Calculated properties

Crystal  Space group  Case  Method  Result
Sn3Se  Pmm2  (100) slab  r²SCAN+rVV10  work function φ 4.20 eV
perovskite YGaO3  -  -  DD-r²SCANH with spin-orbit coupling  DD-r²SCANH Eg(min. direct) − Eg(fundamental) 0.00 eV
LiSr4B3N6  Im-3m  -  r²SCAN+U ΔSCF, scaled to measurement  estimated lowest 4f→5d absorption energy of Ce³⁺ 2.66 eV
CdZnBe2Te4  I-4  -  r²SCAN+rVV10  average volume per atom 26.5 Å³ per atom
NbPtAl  Cmcm  (130) slab  r2SCAN meta-GGA  γ_surf 2.09 J/m2
Li2Mg2Hf3N6  R-3m  neutral N vacancy, N-rich  r2SCAN meta-GGA  defect formation enthalpy ΔHf 4.29 eV
CdIn2SnN4  I-42m  -  r²SCAN+rVV10  ρ 6.93 g/cm^3; crystal binding energy relative to isolated atoms 3.68 eV/atom
wolframite-type magnesium tungsten oxide  -  -  derived from the study of a defect (r²SCAN, against HSE06's band edges), and from the study of self-trapping (r²SCAN, with the carrier's self-interaction removed)  energy cost of replacing a hole with a proton -1.87 eV